tetragonal La<sub>2</sub>ScInO (space group P4/mmm) by r2SCAN meta-GGA → cell volume per atom 23.8 Å3/atom
Ga5AsSb4 (space group Cm) by HSE06 hybrid DFT → calculated E<sub>g</sub> 0.68 eV [expt.: GaAs0.2Sb0.8 (alloy, F-43m): band gap = 0.68 eV (polycrystal, 300 K, optical)]
orthorhombic Hf<sub>6</sub>ScInN<sub>2</sub> (space group Amm2) by PET-OMAD-S (machine-learned potential) → modulus of rigidity (Hill average) 63.47 GPa, polycrystalline Young's modulus (Hill) 161.8 GPa, maximum zone-centre phonon frequency ω<sub>max</sub> of the modelled cell 545.8 cm^-1, mixing enthalpy with respect to Cmcm Hf<sub>3</sub>InN and Cmcm Hf<sub>3</sub>ScN 6.042 meV per atom, Poisson's ratio from the Hill-averaged bulk and shear moduli 0.275, polycrystalline longitudinal sound velocity 4.156 km s⁻¹
rhombohedral Ta<sub>2</sub>CoAl<sub>3</sub> (space group R-3m) by r2SCAN meta-GGA → basal-plane ρ<sub>e</sub>-ph at 300 K 44.08 μΩ cm, phonon-limited resistivity along the c axis at 300 K 33.50 μΩ cm, electron-phonon mass enhancement parameter λ 0.386, electron MFP at 300 K 3.776 nm
triclinic Al<sub>4</sub>Te<sub>4</sub>BrClI<sub>2</sub> (space group P1) by r2SCAN+D3(BJ) → cell volume per atom 35.4 Å3/atom
monoclinic Sc<sub>4</sub>Se<sub>3</sub>STe<sub>2</sub> (space group C2) by DFT (PBEsol) (remark: without LO-TO splitting) → highest Γ-point phonon frequency 291 cm^-1
trigonal SrRhO<sub>6</sub>I (space group P312) by DFT-LDA → average electron effective mass 0.93 m_e
tetragonal Ba<sub>2</sub>MgTe<sub>2</sub>Cl<sub>2</sub> (space group I4/mmm) by BLYP → directionally averaged hole effective mass (harmonic mean) 0.522 m_e, c<sub>11</sub> 40.65 GPa, c<sub>12</sub> 12.39 GPa, c<sub>13</sub> 16.70 GPa, c<sub>33</sub> 36.07 GPa
tetragonal Ti<sub>2</sub>NiGa (space group P4/mmm) by r2SCAN meta-GGA → basal-plane resistivity scaling figure of merit (ρ<sub>0λ</sub>) 9.623 10⁻¹⁶ Ω m²
tetragonal Rb<sub>2</sub>MoOBr<sub>5</sub> (space group I4mm), fixed Cs<sub>2</sub>MoOBr<sub>5</sub> cell by mBEEF → calculated E<sub>g</sub> 1.60 eV
hexagonal HgScAu<sub>2</sub>Si<sub>2</sub> (space group P-6m2) by r2SCAN+SOC → cell volume per atom 18.3 Å3/atom
rhombohedral WHfS<sub>2</sub>Se<sub>2</sub> (space group R3m) by rVV10 → cell volume per atom 21.8 Å3/atom
Sr2N2Cl (space group C2/c) by r2SCAN meta-GGA → cell volume per atom 19.9 Å3/atom
ScPS4 (space group P-1) by MACE-MPA-0+D3(BJ) (machine-learned potential) → cell volume per atom 20.9 Å3/atom
FeB-type TiSi (space group Pnma), biaxially strained by +0.5% in the (001) plane by r2SCAN meta-GGA (remark: without LO-TO splitting) → highest Γ-point phonon frequency 457 cm^-1
tetragonal TiMoN (space group P4/nmm) by PET-OMAD-S (machine-learned potential) → c<sub>44</sub> 129.4 GPa, Poisson's ratio from the Hill-averaged bulk and shear moduli 0.272, polycrystalline longitudinal sound velocity 7.601 km s⁻¹, S-wave velocity of the polycrystalline material 4.256 km s⁻¹, Debye temperature derived from elastic moduli 624.4 K
monoclinic AgZn<sub>2</sub>AlSe<sub>3</sub>S (space group Cm) by DFT (PBEsol) → bulk modulus K 67 GPa
cubic In<sub>4</sub>P<sub>3</sub>N (space group P-43m) by r2SCAN meta-GGA → cell volume per atom 22.9 Å3/atom
trigonal Mg<sub>2</sub>PbS<sub>3</sub> (space group P-3m1), biaxially strained by -1% in the (0001) plane by r2SCAN meta-GGA → calculated E<sub>g</sub> 1.44 eV
tetragonal ordered Pt<sub>2</sub>Ge<sub>0.5</sub>Si<sub>0.5</sub> (space group P4/mmm) by DFT (PBEsol) → cell volume per atom 15.9 Å3/atom
monoclinic NaSbS<sub>2</sub> (space group C2/c) by r2SCAN meta-GGA → formation energy per atom -0.82 eV per atom
tetragonal Sc<sub>3</sub>ZnAl<sub>2</sub> (space group P4/mmm) by r2SCAN+D3(BJ)+SOC → DOS within ~0.4 eV of E<sub>F</sub> 0.511 states/eV per atom
tetragonal Ba<sub>3</sub>Ti<sub>2</sub>S<sub>6</sub> (space group I4/mmm) by MACE-MPA-0 (machine-learned potential) → cell volume per atom 26.0 Å3/atom
tetragonal CaAuAl (space group P4/nmm) by r2SCAN meta-GGA → c-axis resistivity scaling figure of merit (ρ<sub>0λ</sub>) 41.82 10⁻¹⁶ Ω m²